{"compound": "InSnSe", "space_group": "I4/mmm", "method": "r²SCAN+rVV10", "reflectivity at 450 nm [%]": 52, "reflectivity at 550 nm [%]": 61, "reflectivity at 633 nm [%]": 59, "reflectivity at 650 nm [%]": 58}